Relaxed structures from a DFT study of these cases:
- a 2-atom Re cluster on Pt(111)
- a single Re adatom on Pt(111)
- a 3-atom Re cluster on Pt(111)
- a 4-atom Re cluster on Pt(111)
- a 5-atom Re cluster on Pt(111)
- a 6-atom Re cluster on Pt(111)

They can include metastable forms and reference structures, such as a clean host or a free molecule. Learned potentials proposed many of the starting structures, and made any amorphous part.

A slab (Pt64Re3, net moment 0.5 μB), relaxed in RPBE with the first 32 atoms held:
67
Lattice="11.2939 0 0 5.6469 9.7808 0 0 0 25.7336" pbc="T T F"
Pt 1.412 0.815 2.034
Pt 4.235 0.815 2.034
Pt 7.059 0.815 2.034
Pt 9.883 0.815 2.034
Pt 2.824 3.26 2.034
Pt 5.647 3.26 2.034
Pt 8.471 3.26 2.034
Pt 11.294 3.26 2.034
Pt 4.235 5.705 2.034
Pt 7.059 5.705 2.034
Pt 9.883 5.705 2.034
Pt 12.706 5.705 2.034
Pt 5.647 8.15 2.034
Pt 8.471 8.15 2.034
Pt 11.294 8.15 2.034
Pt 14.117 8.15 2.034
Pt 2.824 1.631 4.339
Pt 5.647 1.631 4.339
Pt 8.471 1.631 4.339
Pt 11.294 1.631 4.339
Pt 4.235 4.076 4.339
Pt 7.059 4.076 4.339
Pt 9.883 4.076 4.339
Pt 12.706 4.076 4.339
Pt 5.647 6.521 4.339
Pt 8.471 6.521 4.339
Pt 11.294 6.521 4.339
Pt 14.117 6.521 4.339
Pt 7.059 8.966 4.339
Pt 9.883 8.966 4.339
Pt 12.706 8.966 4.339
Pt 15.529 8.966 4.339
Pt 8.486 0.001 6.644
Pt 11.28 0.001 6.644
Pt 1.427 2.438 6.609
Pt 7.045 2.438 6.61
Pt 4.236 2.451 6.597
Pt 5.655 4.904 6.644
Pt 14.11 4.904 6.645
Pt 4.236 7.336 6.629
Pt 7.053 7.324 6.644
Pt 12.713 7.323 6.645
Pt 9.883 7.354 6.609
Pt 8.467 9.779 6.597
Pt 11.299 9.779 6.597
Pt 9.883 2.442 6.661
Pt 8.468 4.893 6.661
Pt 11.298 4.893 6.661
Pt 1.451 0.757 8.945
Pt 4.237 0.816 8.935
Pt 7.024 0.755 8.944
Pt 8.298 3.161 8.902
Pt 11.466 3.164 8.904
Pt 2.894 3.26 8.945
Pt 5.578 3.26 8.944
Pt 9.885 5.903 8.904
Pt 8.44 8.214 8.945
Pt 11.329 8.212 8.945
Pt 4.236 5.72 8.985
Pt 5.639 8.146 8.984
Pt 14.13 8.145 8.985
Pt 9.886 0.748 9.106
Pt 7.002 5.742 9.107
Pt 12.763 5.739 9.11
Re 9.883 2.683 10.884
Re 8.676 4.774 10.884
Re 11.081 4.767 10.891

A slab (Pt64Re3), relaxed in PBEsol with the first 32 atoms held:
67
Lattice="11.0829 0 0 5.5415 9.5981 0 0 0 25.2529" pbc="T T F"
Pt 1.386 0.799 1.996
Pt 4.156 0.799 1.996
Pt 6.927 0.799 1.996
Pt 9.698 0.799 1.996
Pt 2.771 3.199 1.996
Pt 5.542 3.199 1.996
Pt 8.312 3.199 1.996
Pt 11.083 3.199 1.996
Pt 4.156 5.599 1.996
Pt 6.927 5.599 1.996
Pt 9.698 5.599 1.996
Pt 12.469 5.599 1.996
Pt 5.542 7.998 1.996
Pt 8.312 7.998 1.996
Pt 11.083 7.998 1.996
Pt 13.853 7.998 1.996
Pt 2.771 1.6 4.258
Pt 5.542 1.6 4.258
Pt 8.312 1.6 4.258
Pt 11.083 1.6 4.258
Pt 4.156 4 4.258
Pt 6.927 4 4.258
Pt 9.698 4 4.258
Pt 12.469 4 4.258
Pt 5.542 6.399 4.258
Pt 8.312 6.399 4.258
Pt 11.083 6.399 4.258
Pt 13.853 6.399 4.258
Pt 6.927 8.799 4.258
Pt 9.698 8.799 4.258
Pt 12.469 8.799 4.258
Pt 15.239 8.799 4.258
Pt 1.406 2.388 6.486
Pt 4.156 2.403 6.483
Pt 6.906 2.388 6.485
Pt 9.698 2.39 6.529
Pt 5.546 4.81 6.524
Pt 8.303 4.805 6.529
Pt 11.092 4.805 6.529
Pt 13.849 4.81 6.524
Pt 4.156 7.199 6.508
Pt 6.919 7.19 6.524
Pt 9.697 7.223 6.486
Pt 12.476 7.19 6.524
Pt 8.309 9.597 6.483
Pt 11.086 9.597 6.483
Pt 13.865 9.597 6.524
Pt 16.613 9.597 6.524
Pt 8.167 3.116 8.717
Pt 11.229 3.115 8.717
Pt 9.697 5.768 8.717
Pt 1.417 0.751 8.783
Pt 4.156 0.8 8.774
Pt 6.894 0.751 8.783
Pt 2.829 3.196 8.783
Pt 5.483 3.196 8.783
Pt 4.156 5.608 8.814
Pt 5.534 7.995 8.814
Pt 13.861 7.995 8.814
Pt 8.286 8.051 8.783
Pt 11.109 8.051 8.783
Pt 9.697 0.729 8.922
Pt 6.865 5.635 8.922
Pt 12.53 5.635 8.921
Re 9.697 2.626 10.688
Re 8.508 4.686 10.688
Re 10.887 4.686 10.687

A slab (Pt64Re3), relaxed in RPBE with the first 32 atoms held:
67
Lattice="11.2939 0 0 5.6469 9.7808 0 0 0 25.7336" pbc="T T F"
Pt 1.412 0.815 2.034
Pt 4.235 0.815 2.034
Pt 7.059 0.815 2.034
Pt 9.883 0.815 2.034
Pt 2.824 3.26 2.034
Pt 5.647 3.26 2.034
Pt 8.471 3.26 2.034
Pt 11.294 3.26 2.034
Pt 4.235 5.705 2.034
Pt 7.059 5.705 2.034
Pt 9.883 5.705 2.034
Pt 12.706 5.705 2.034
Pt 5.647 8.15 2.034
Pt 8.471 8.15 2.034
Pt 11.294 8.15 2.034
Pt 14.117 8.15 2.034
Pt 2.824 1.631 4.339
Pt 5.647 1.631 4.339
Pt 8.471 1.631 4.339
Pt 11.294 1.631 4.339
Pt 4.235 4.076 4.339
Pt 7.059 4.076 4.339
Pt 9.883 4.076 4.339
Pt 12.706 4.076 4.339
Pt 5.647 6.521 4.339
Pt 8.471 6.521 4.339
Pt 11.294 6.521 4.339
Pt 14.117 6.521 4.339
Pt 7.059 8.966 4.339
Pt 9.883 8.966 4.339
Pt 12.706 8.966 4.339
Pt 15.529 8.966 4.339
Pt 2.816 0.005 6.624
Pt 5.636 0.012 6.612
Pt 7.071 2.443 6.597
Pt 9.907 2.432 6.615
Pt 4.223 2.463 6.64
Pt 5.655 4.886 6.597
Pt 8.479 4.882 6.597
Pt 11.298 4.894 6.628
Pt 7.037 7.338 6.64
Pt 9.867 7.34 6.612
Pt 12.702 7.338 6.647
Pt 14.117 9.778 6.628
Pt 1.431 2.454 6.653
Pt 14.107 4.899 6.686
Pt 15.517 7.342 6.687
Pt 5.65 9.761 6.653
Pt 7.033 0.864 8.945
Pt 5.714 3.187 8.942
Pt 8.498 3.245 8.941
Pt 4.468 5.572 8.897
Pt 7.156 5.684 8.941
Pt 9.828 5.703 8.946
Pt 1.403 0.821 8.981
Pt 4.218 0.813 8.966
Pt 9.89 0.822 8.958
Pt 11.293 3.251 8.959
Pt 12.507 5.795 8.992
Pt 8.464 8.166 8.966
Pt 11.19 8.21 8.954
Pt 13.938 8.28 8.99
Pt 2.841 3.185 9.085
Pt 5.722 8.175 9.083
Re 14.041 5.151 10.774
Re 15.266 7.277 10.771
Re 14.584 6.256 12.732

A slab (Pt64Re3), relaxed in PBEsol with the first 32 atoms held:
67
Lattice="11.0829 0 0 5.5415 9.5981 0 0 0 25.2529" pbc="T T F"
Pt 1.386 0.799 1.996
Pt 4.156 0.799 1.996
Pt 6.927 0.799 1.996
Pt 9.698 0.799 1.996
Pt 2.771 3.199 1.996
Pt 5.542 3.199 1.996
Pt 8.312 3.199 1.996
Pt 11.083 3.199 1.996
Pt 4.156 5.599 1.996
Pt 6.927 5.599 1.996
Pt 9.698 5.599 1.996
Pt 12.469 5.599 1.996
Pt 5.542 7.998 1.996
Pt 8.312 7.998 1.996
Pt 11.083 7.998 1.996
Pt 13.853 7.998 1.996
Pt 2.771 1.6 4.258
Pt 5.542 1.6 4.258
Pt 8.312 1.6 4.258
Pt 11.083 1.6 4.258
Pt 4.156 4 4.258
Pt 6.927 4 4.258
Pt 9.698 4 4.258
Pt 12.469 4 4.258
Pt 5.542 6.399 4.258
Pt 8.312 6.399 4.258
Pt 11.083 6.399 4.258
Pt 13.853 6.399 4.258
Pt 6.927 8.799 4.258
Pt 9.698 8.799 4.258
Pt 12.469 8.799 4.258
Pt 15.239 8.799 4.258
Pt 2.767 0.003 6.502
Pt 5.535 0.011 6.491
Pt 8.314 0 6.504
Pt 1.404 2.406 6.527
Pt 4.149 2.414 6.515
Pt 6.941 2.397 6.478
Pt 9.721 2.387 6.497
Pt 5.554 4.793 6.475
Pt 8.323 4.789 6.478
Pt 11.085 4.799 6.504
Pt 6.911 7.199 6.515
Pt 9.686 7.2 6.491
Pt 12.465 7.202 6.519
Pt 5.546 9.581 6.527
Pt 13.845 4.805 6.56
Pt 15.23 7.205 6.56
Pt 4.375 5.474 8.73
Pt 1.383 0.802 8.805
Pt 4.148 0.794 8.793
Pt 6.908 0.84 8.775
Pt 9.708 0.803 8.791
Pt 5.607 3.132 8.773
Pt 8.341 3.183 8.772
Pt 11.086 3.19 8.79
Pt 7.02 5.577 8.772
Pt 9.655 5.596 8.775
Pt 12.292 5.679 8.809
Pt 8.314 8.01 8.793
Pt 10.995 8.05 8.783
Pt 13.696 8.112 8.809
Pt 2.791 3.122 8.892
Pt 5.621 8.022 8.891
Re 13.781 5.035 10.593
Re 15.001 7.148 10.592
Re 14.372 6.103 12.523

A slab (Pt64Re4, net moment 1.9 μB), relaxed in r2SCAN+rVV10 with the first 32 atoms held:
68
Lattice="11.1036 0 0 5.5518 9.616 0 0 0 25.3" pbc="T T F"
Pt 1.388 0.801 2
Pt 4.164 0.801 2
Pt 6.94 0.801 2
Pt 9.716 0.801 2
Pt 2.776 3.205 2
Pt 5.552 3.205 2
Pt 8.328 3.205 2
Pt 11.104 3.205 2
Pt 4.164 5.609 2
Pt 6.94 5.609 2
Pt 9.716 5.609 2
Pt 12.492 5.609 2
Pt 5.552 8.013 2
Pt 8.328 8.013 2
Pt 11.104 8.013 2
Pt 13.879 8.013 2
Pt 2.776 1.603 4.266
Pt 5.552 1.603 4.266
Pt 8.328 1.603 4.266
Pt 11.104 1.603 4.266
Pt 4.164 4.007 4.266
Pt 6.94 4.007 4.266
Pt 9.716 4.007 4.266
Pt 12.492 4.007 4.266
Pt 5.552 6.411 4.266
Pt 8.328 6.411 4.266
Pt 11.104 6.411 4.266
Pt 13.879 6.411 4.266
Pt 6.94 8.815 4.266
Pt 9.716 8.815 4.266
Pt 12.492 8.815 4.266
Pt 15.267 8.815 4.266
Pt 5.56 0.005 6.527
Pt 8.351 0.014 6.542
Pt 4.177 2.375 6.516
Pt 6.911 2.416 6.535
Pt 9.69 2.397 6.53
Pt 12.468 2.391 6.522
Pt 8.309 4.808 6.519
Pt 11.093 4.814 6.523
Pt 13.861 4.835 6.516
Pt 4.159 7.182 6.535
Pt 6.93 7.197 6.519
Pt 9.722 7.216 6.501
Pt 12.5 7.218 6.527
Pt 8.327 9.605 6.523
Pt 16.636 9.598 6.53
Pt 5.52 4.79 6.576
Pt 2.806 3.224 8.619
Pt 1.388 0.639 8.788
Pt 6.988 0.806 8.831
Pt 8.261 3.217 8.828
Pt 10.962 3.288 8.788
Pt 6.937 5.608 8.839
Pt 9.673 5.656 8.811
Pt 5.528 7.951 8.828
Pt 8.346 7.954 8.811
Pt 11.136 8.033 8.803
Pt 13.907 8.054 8.831
Pt 4.247 0.718 8.93
Pt 12.46 5.724 8.93
Pt 9.748 0.821 9.017
Pt 5.592 3.19 8.989
Pt 4.17 5.653 8.989
Re 2.864 1.69 10.778
Re 11.519 1.843 10.796
Re 12.61 4.041 10.778
Re 3.835 3.818 10.866

A slab (Pt64Re4, net moment 1.5 μB), relaxed in r2SCAN+rVV10 with the first 32 atoms held:
68
Lattice="11.1036 0 0 5.5518 9.616 0 0 0 25.3" pbc="T T F"
Pt 1.388 0.801 2
Pt 4.164 0.801 2
Pt 6.94 0.801 2
Pt 9.716 0.801 2
Pt 2.776 3.205 2
Pt 5.552 3.205 2
Pt 8.328 3.205 2
Pt 11.104 3.205 2
Pt 4.164 5.609 2
Pt 6.94 5.609 2
Pt 9.716 5.609 2
Pt 12.492 5.609 2
Pt 5.552 8.013 2
Pt 8.328 8.013 2
Pt 11.104 8.013 2
Pt 13.879 8.013 2
Pt 2.776 1.603 4.266
Pt 5.552 1.603 4.266
Pt 8.328 1.603 4.266
Pt 11.104 1.603 4.266
Pt 4.164 4.007 4.266
Pt 6.94 4.007 4.266
Pt 9.716 4.007 4.266
Pt 12.492 4.007 4.266
Pt 5.552 6.411 4.266
Pt 8.328 6.411 4.266
Pt 11.104 6.411 4.266
Pt 13.879 6.411 4.266
Pt 6.94 8.815 4.266
Pt 9.716 8.815 4.266
Pt 12.492 8.815 4.266
Pt 15.267 8.815 4.266
Pt 4.165 2.405 6.502
Pt 6.949 2.395 6.543
Pt 9.717 2.416 6.546
Pt 12.483 2.395 6.544
Pt 5.548 4.822 6.543
Pt 8.279 4.781 6.492
Pt 11.153 4.78 6.493
Pt 13.883 4.821 6.543
Pt 6.95 7.208 6.546
Pt 12.481 7.207 6.547
Pt 15.267 7.217 6.517
Pt 9.716 7.269 6.493
Pt 8.316 9.614 6.544
Pt 11.116 9.614 6.543
Pt 13.883 9.614 6.517
Pt 16.652 9.615 6.517
Pt 9.716 5.61 8.536
Pt 1.389 0.803 8.838
Pt 4.164 0.817 8.81
Pt 6.939 0.802 8.839
Pt 9.716 0.773 8.822
Pt 2.789 3.199 8.81
Pt 5.542 3.2 8.809
Pt 4.163 5.609 8.839
Pt 5.527 8.028 8.822
Pt 13.901 8.027 8.822
Pt 8.315 3.121 8.922
Pt 11.118 3.122 8.925
Pt 6.859 5.641 8.922
Pt 12.57 5.638 8.925
Pt 8.262 8.069 8.925
Pt 11.166 8.068 8.925
Re 8.446 4.877 10.739
Re 10.979 4.878 10.743
Re 9.713 7.071 10.743
Re 9.709 5.607 12.618

A slab (Pt64Re4, net moment 2.8 μB), relaxed in r2SCAN+rVV10 with the first 32 atoms held:
68
Lattice="11.1036 0 0 5.5518 9.616 0 0 0 25.3" pbc="T T F"
Pt 1.388 0.801 2
Pt 4.164 0.801 2
Pt 6.94 0.801 2
Pt 9.716 0.801 2
Pt 2.776 3.205 2
Pt 5.552 3.205 2
Pt 8.328 3.205 2
Pt 11.104 3.205 2
Pt 4.164 5.609 2
Pt 6.94 5.609 2
Pt 9.716 5.609 2
Pt 12.492 5.609 2
Pt 5.552 8.013 2
Pt 8.328 8.013 2
Pt 11.104 8.013 2
Pt 13.879 8.013 2
Pt 2.776 1.603 4.266
Pt 5.552 1.603 4.266
Pt 8.328 1.603 4.266
Pt 11.104 1.603 4.266
Pt 4.164 4.007 4.266
Pt 6.94 4.007 4.266
Pt 9.716 4.007 4.266
Pt 12.492 4.007 4.266
Pt 5.552 6.411 4.266
Pt 8.328 6.411 4.266
Pt 11.104 6.411 4.266
Pt 13.879 6.411 4.266
Pt 6.94 8.815 4.266
Pt 9.716 8.815 4.266
Pt 12.492 8.815 4.266
Pt 15.267 8.815 4.266
Pt 1.422 2.38 6.501
Pt 4.16 2.418 6.53
Pt 6.933 2.417 6.529
Pt 9.671 2.378 6.5
Pt 5.548 4.814 6.518
Pt 11.1 4.851 6.501
Pt 4.167 7.207 6.518
Pt 6.929 7.206 6.518
Pt 9.698 7.203 6.531
Pt 12.501 7.203 6.531
Pt 8.31 9.606 6.531
Pt 11.098 9.613 6.492
Pt 13.887 9.604 6.529
Pt 11.099 0.016 6.559
Pt 8.339 4.797 6.56
Pt 13.862 4.798 6.559
Pt 11.098 3.203 8.57
Pt 4.168 0.787 8.799
Pt 6.908 0.784 8.794
Pt 5.537 3.195 8.814
Pt 4.167 5.612 8.817
Pt 6.916 5.609 8.816
Pt 5.539 7.993 8.816
Pt 8.319 8.01 8.811
Pt 11.092 8.026 8.799
Pt 13.862 8.007 8.814
Pt 1.436 0.753 8.945
Pt 9.641 0.752 8.942
Pt 2.827 3.173 8.947
Pt 8.247 3.166 8.941
Pt 9.697 5.678 8.945
Pt 12.488 5.672 8.947
Re 11.085 1.73 10.768
Re 9.816 3.929 10.768
Re 12.354 3.929 10.778
Re 11.083 3.195 12.648

A slab (Pt64Re4, net moment 0.9 μB), relaxed in RPBE with the first 32 atoms held:
68
Lattice="11.2939 0 0 5.6469 9.7808 0 0 0 25.7336" pbc="T T F"
Pt 1.412 0.815 2.034
Pt 4.235 0.815 2.034
Pt 7.059 0.815 2.034
Pt 9.883 0.815 2.034
Pt 2.824 3.26 2.034
Pt 5.647 3.26 2.034
Pt 8.471 3.26 2.034
Pt 11.294 3.26 2.034
Pt 4.235 5.705 2.034
Pt 7.059 5.705 2.034
Pt 9.883 5.705 2.034
Pt 12.706 5.705 2.034
Pt 5.647 8.15 2.034
Pt 8.471 8.15 2.034
Pt 11.294 8.15 2.034
Pt 14.117 8.15 2.034
Pt 2.824 1.631 4.339
Pt 5.647 1.631 4.339
Pt 8.471 1.631 4.339
Pt 11.294 1.631 4.339
Pt 4.235 4.076 4.339
Pt 7.059 4.076 4.339
Pt 9.883 4.076 4.339
Pt 12.706 4.076 4.339
Pt 5.647 6.521 4.339
Pt 8.471 6.521 4.339
Pt 11.294 6.521 4.339
Pt 14.117 6.521 4.339
Pt 7.059 8.966 4.339
Pt 9.883 8.966 4.339
Pt 12.706 8.966 4.339
Pt 15.529 8.966 4.339
Pt 5.655 0.009 6.635
Pt 8.498 0.016 6.648
Pt 4.244 2.422 6.635
Pt 9.865 2.439 6.643
Pt 12.689 2.436 6.636
Pt 7.028 2.458 6.643
Pt 8.454 4.891 6.623
Pt 11.289 4.897 6.639
Pt 14.101 4.91 6.635
Pt 4.23 7.304 6.643
Pt 7.05 7.322 6.623
Pt 9.893 7.342 6.607
Pt 12.717 7.339 6.635
Pt 8.473 9.774 6.639
Pt 16.926 9.769 6.643
Pt 5.614 4.872 6.686
Pt 2.846 3.274 8.779
Pt 9.833 5.751 8.946
Pt 8.484 8.086 8.946
Pt 11.329 8.172 8.949
Pt 1.409 0.647 8.954
Pt 7.117 0.82 8.971
Pt 8.404 3.274 8.964
Pt 11.146 3.342 8.955
Pt 7.05 5.701 8.979
Pt 5.625 8.088 8.964
Pt 14.151 8.199 8.971
Pt 4.328 0.715 9.093
Pt 12.665 5.837 9.093
Pt 9.927 0.842 9.199
Pt 5.695 3.239 9.15
Pt 4.24 5.759 9.15
Re 2.925 1.744 10.918
Re 12.854 4.107 10.918
Re 11.756 1.897 10.983
Re 3.924 3.896 11.037

A slab (Pt64Re4, net moment 0.5 μB), relaxed in PBEsol with the first 32 atoms held:
68
Lattice="11.0829 0 0 5.5415 9.5981 0 0 0 25.2529" pbc="T T F"
Pt 1.386 0.799 1.996
Pt 4.156 0.799 1.996
Pt 6.927 0.799 1.996
Pt 9.698 0.799 1.996
Pt 2.771 3.199 1.996
Pt 5.542 3.199 1.996
Pt 8.312 3.199 1.996
Pt 11.083 3.199 1.996
Pt 4.156 5.599 1.996
Pt 6.927 5.599 1.996
Pt 9.698 5.599 1.996
Pt 12.469 5.599 1.996
Pt 5.542 7.998 1.996
Pt 8.312 7.998 1.996
Pt 11.083 7.998 1.996
Pt 13.853 7.998 1.996
Pt 2.771 1.6 4.258
Pt 5.542 1.6 4.258
Pt 8.312 1.6 4.258
Pt 11.083 1.6 4.258
Pt 4.156 4 4.258
Pt 6.927 4 4.258
Pt 9.698 4 4.258
Pt 12.469 4 4.258
Pt 5.542 6.399 4.258
Pt 8.312 6.399 4.258
Pt 11.083 6.399 4.258
Pt 13.853 6.399 4.258
Pt 6.927 8.799 4.258
Pt 9.698 8.799 4.258
Pt 12.469 8.799 4.258
Pt 15.239 8.799 4.258
Pt 5.552 0.008 6.509
Pt 8.337 0.015 6.524
Pt 4.17 2.378 6.51
Pt 6.903 2.412 6.519
Pt 9.679 2.393 6.517
Pt 12.453 2.391 6.504
Pt 8.298 4.801 6.504
Pt 11.078 4.809 6.512
Pt 13.842 4.822 6.51
Pt 4.154 7.173 6.519
Pt 6.921 7.186 6.504
Pt 9.707 7.204 6.488
Pt 12.48 7.205 6.509
Pt 8.317 9.589 6.512
Pt 16.608 9.586 6.517
Pt 5.516 4.785 6.56
Pt 2.79 3.211 8.616
Pt 1.383 0.657 8.769
Pt 6.981 0.805 8.799
Pt 8.259 3.215 8.796
Pt 10.957 3.27 8.769
Pt 6.923 5.597 8.812
Pt 9.657 5.639 8.781
Pt 5.528 7.945 8.796
Pt 8.326 7.944 8.781
Pt 11.112 8.016 8.779
Pt 13.885 8.043 8.799
Pt 4.248 0.712 8.895
Pt 12.438 5.723 8.895
Pt 9.73 0.819 8.999
Pt 5.589 3.179 8.955
Pt 4.162 5.651 8.955
Re 2.864 1.696 10.72
Re 12.598 4.032 10.72
Re 11.512 1.848 10.782
Re 3.864 3.831 10.832

A slab (Pt64Re4, net moment 0.9 μB), relaxed in RPBE with the first 32 atoms held:
68
Lattice="11.2939 0 0 5.6469 9.7808 0 0 0 25.7336" pbc="T T F"
Pt 1.412 0.815 2.034
Pt 4.235 0.815 2.034
Pt 7.059 0.815 2.034
Pt 9.883 0.815 2.034
Pt 2.824 3.26 2.034
Pt 5.647 3.26 2.034
Pt 8.471 3.26 2.034
Pt 11.294 3.26 2.034
Pt 4.235 5.705 2.034
Pt 7.059 5.705 2.034
Pt 9.883 5.705 2.034
Pt 12.706 5.705 2.034
Pt 5.647 8.15 2.034
Pt 8.471 8.15 2.034
Pt 11.294 8.15 2.034
Pt 14.117 8.15 2.034
Pt 2.824 1.631 4.339
Pt 5.647 1.631 4.339
Pt 8.471 1.631 4.339
Pt 11.294 1.631 4.339
Pt 4.235 4.076 4.339
Pt 7.059 4.076 4.339
Pt 9.883 4.076 4.339
Pt 12.706 4.076 4.339
Pt 5.647 6.521 4.339
Pt 8.471 6.521 4.339
Pt 11.294 6.521 4.339
Pt 14.117 6.521 4.339
Pt 7.059 8.966 4.339
Pt 9.883 8.966 4.339
Pt 12.706 8.966 4.339
Pt 15.529 8.966 4.339
Pt 8.473 -0.001 6.623
Pt 11.291 -0.001 6.623
Pt 4.235 2.446 6.606
Pt 8.426 4.865 6.609
Pt 11.339 4.865 6.608
Pt 15.529 7.339 6.623
Pt 9.882 7.388 6.608
Pt 7.07 2.439 6.651
Pt 12.694 2.439 6.652
Pt 9.882 2.46 6.657
Pt 5.647 4.904 6.651
Pt 14.118 4.904 6.652
Pt 7.071 7.329 6.657
Pt 12.694 7.33 6.657
Pt 8.459 9.775 6.652
Pt 11.306 9.775 6.651
Pt 9.883 5.707 8.693
Pt 1.413 0.816 8.979
Pt 4.236 0.833 8.951
Pt 7.059 0.816 8.979
Pt 9.883 0.788 8.962
Pt 2.838 3.252 8.951
Pt 5.632 3.253 8.951
Pt 4.236 5.706 8.979
Pt 5.623 8.165 8.962
Pt 14.142 8.166 8.962
Pt 8.452 3.169 9.086
Pt 11.314 3.17 9.086
Pt 6.97 5.736 9.086
Pt 12.795 5.736 9.086
Pt 8.401 8.214 9.086
Pt 11.364 8.214 9.086
Re 8.602 4.967 10.89
Re 11.163 4.967 10.891
Re 9.883 7.185 10.89
Re 9.881 5.705 12.8

A slab (Pt64Re4), relaxed in PBEsol with the first 32 atoms held:
68
Lattice="11.0829 0 0 5.5415 9.5981 0 0 0 25.2529" pbc="T T F"
Pt 1.386 0.799 1.996
Pt 4.156 0.799 1.996
Pt 6.927 0.799 1.996
Pt 9.698 0.799 1.996
Pt 2.771 3.199 1.996
Pt 5.542 3.199 1.996
Pt 8.312 3.199 1.996
Pt 11.083 3.199 1.996
Pt 4.156 5.599 1.996
Pt 6.927 5.599 1.996
Pt 9.698 5.599 1.996
Pt 12.469 5.599 1.996
Pt 5.542 7.998 1.996
Pt 8.312 7.998 1.996
Pt 11.083 7.998 1.996
Pt 13.853 7.998 1.996
Pt 2.771 1.6 4.258
Pt 5.542 1.6 4.258
Pt 8.312 1.6 4.258
Pt 11.083 1.6 4.258
Pt 4.156 4 4.258
Pt 6.927 4 4.258
Pt 9.698 4 4.258
Pt 12.469 4 4.258
Pt 5.542 6.399 4.258
Pt 8.312 6.399 4.258
Pt 11.083 6.399 4.258
Pt 13.853 6.399 4.258
Pt 6.927 8.799 4.258
Pt 9.698 8.799 4.258
Pt 12.469 8.799 4.258
Pt 15.239 8.799 4.258
Pt 8.314 0 6.501
Pt 11.081 -0.001 6.501
Pt 4.156 2.4 6.488
Pt 6.934 2.394 6.525
Pt 9.698 2.41 6.526
Pt 12.461 2.394 6.525
Pt 5.54 4.809 6.525
Pt 8.27 4.775 6.49
Pt 11.125 4.775 6.489
Pt 13.856 4.809 6.525
Pt 6.936 7.194 6.526
Pt 9.698 7.248 6.489
Pt 12.46 7.194 6.526
Pt 15.239 7.201 6.501
Pt 8.303 9.596 6.525
Pt 11.092 9.595 6.525
Pt 9.698 5.6 8.545
Pt 1.385 0.8 8.805
Pt 4.156 0.816 8.784
Pt 6.927 0.8 8.805
Pt 9.698 0.773 8.789
Pt 2.784 3.193 8.784
Pt 5.528 3.193 8.784
Pt 4.156 5.6 8.805
Pt 5.518 8.013 8.789
Pt 13.877 8.013 8.79
Pt 8.295 3.111 8.886
Pt 11.1 3.112 8.887
Pt 6.841 5.629 8.886
Pt 12.553 5.629 8.886
Pt 8.245 8.058 8.886
Pt 11.151 8.058 8.886
Re 8.427 4.866 10.693
Re 10.967 4.867 10.694
Re 9.697 7.066 10.694
Re 9.695 5.598 12.576

A slab (Pt64Re5, net moment 2.4 μB), relaxed in r2SCAN+rVV10 with the first 32 atoms held:
69
Lattice="11.1036 0 0 5.5518 9.616 0 0 0 25.3" pbc="T T F"
Pt 1.388 0.801 2
Pt 4.164 0.801 2
Pt 6.94 0.801 2
Pt 9.716 0.801 2
Pt 2.776 3.205 2
Pt 5.552 3.205 2
Pt 8.328 3.205 2
Pt 11.104 3.205 2
Pt 4.164 5.609 2
Pt 6.94 5.609 2
Pt 9.716 5.609 2
Pt 12.492 5.609 2
Pt 5.552 8.013 2
Pt 8.328 8.013 2
Pt 11.104 8.013 2
Pt 13.879 8.013 2
Pt 2.776 1.603 4.266
Pt 5.552 1.603 4.266
Pt 8.328 1.603 4.266
Pt 11.104 1.603 4.266
Pt 4.164 4.007 4.266
Pt 6.94 4.007 4.266
Pt 9.716 4.007 4.266
Pt 12.492 4.007 4.266
Pt 5.552 6.411 4.266
Pt 8.328 6.411 4.266
Pt 11.104 6.411 4.266
Pt 13.879 6.411 4.266
Pt 6.94 8.815 4.266
Pt 9.716 8.815 4.266
Pt 12.492 8.815 4.266
Pt 15.267 8.815 4.266
Pt 1.382 2.391 6.536
Pt 4.149 2.389 6.53
Pt 6.955 2.389 6.528
Pt 9.719 2.39 6.537
Pt 5.55 4.836 6.515
Pt 11.103 4.807 6.519
Pt 4.176 7.194 6.543
Pt 6.926 7.194 6.543
Pt 9.701 7.209 6.507
Pt 12.504 7.209 6.508
Pt 8.304 9.606 6.536
Pt 11.103 9.605 6.529
Pt 13.902 9.605 6.536
Pt 11.103 0.015 6.565
Pt 2.784 4.803 6.552
Pt 8.318 4.803 6.551
Pt 5.553 3.25 8.638
Pt 4.116 0.646 8.832
Pt 6.973 0.646 8.827
Pt 11.101 3.232 8.827
Pt 2.657 3.264 8.828
Pt 8.442 3.272 8.832
Pt 9.732 5.65 8.825
Pt 12.473 5.648 8.826
Pt 11.1 7.931 8.811
Pt 8.284 7.976 8.834
Pt 13.917 7.978 8.834
Pt 5.548 8.063 8.848
Pt 1.363 0.81 9.025
Pt 9.733 0.811 9.023
Pt 4.151 5.693 8.999
Pt 6.946 5.695 9
Re 5.551 1.695 10.714
Re 4.313 3.902 10.817
Re 6.787 3.901 10.819
Re 3.05 1.809 10.856
Re 8.049 1.804 10.851
